Simulation summary

bare Cu2O(111), surface Cu atom (bonded to H and O, and to Si of the adsorbate; 0.6 Å below the adsorbate-free surface's top heavy atom; one of 2 alike) beside reacted Si2H6 (split into SiH3 (on Cu and O) and SiH3 (on Cu)), coverage 0.81 per nm² | r2SCAN ΔSCF on r2SCAN+rVV10 geometries (remark: its lab check passed, but had no case like this; another termination may be more stable; the surface is metastable, as it has a lower form; includes a rearrangement of the slab; its calibration, in a metal, may not carry over; other products may be lower; less sure for a transition metal in a compound) | core-level Cu 2p3/2 binding energy (from the vacuum level of the adsorbate-free surface, calibrated to one measured line): 938.29 eV
bare Cu(111), surface Cu atom (bonded to 9 Cu, and to Cl and Al of the adsorbate; 0.1 Å above the adsorbate-free surface's top heavy atom; one of 2 alike) beside intact adsorbed AlMeCl2, coverage 1.14 per nm² | RPBE ΔSCF on r2SCAN+rVV10 geometries (remark: its lab check passed, but had no case like this) | core-level Cu 2p3/2 binding energy (from the Fermi level, calibrated to one measured line): 932.70 eV | core-level Cu 2p3/2 binding-energy shift (relative to the substrate's own line): -0.11 eV